Computed values

cubic BaCl2 | DFT-PBEsol | formation energy per atom: -2.66 eV/atom; vs observed: BaCl2 (Pnma): formation enthalpy = -858.6 kJ/mol
Ga3Si5P2 in I-4m2 | DFT-r2SCAN | formation energy per atom: -0.16 eV/atom
LiCu2Zn in Fm-3m | DFT-PBEsol | formation energy per atom: -0.09 eV/atom
Mg2Ir5BeB2 in P4/mbm | DFT-r2SCAN | formation energy per atom: -0.56 eV/atom
(H3O)LiSO4 in R3 | DFT-PBEsol | formation energy per atom: -1.47 eV/atom
KLi3Ta4O12 in Im-3 | r²SCAN+rVV10 | formation energy per atom: -2.95 eV/atom
Sr4N2Te in P2/m | r²SCAN+rVV10 | formation energy per atom: -1.05 eV/atom
Li3Pd2Pt in R-3c | DFT-r2SCAN | formation energy per atom: -0.49 eV/atom
BaPdTe2 in Cmcm | r²SCAN+rVV10 | formation energy per atom: -1.12 eV/atom
ZnSiSb2 in I-42d | r²SCAN+rVV10 | formation energy per atom: 0.00 eV/atom
ScHf2Ti5N8 in I4/mmm | DFT-PBEsol | formation energy per atom: -1.91 eV/atom
ReO3 in P6/mmm | DFT-r2SCAN | formation energy per atom: -1.69 eV/atom; vs observed: ReO3 (Pm-3m): formation enthalpy = -146 kcal/mol (large uncertainty, corrected for incomplete combustion, combustion calorimetry)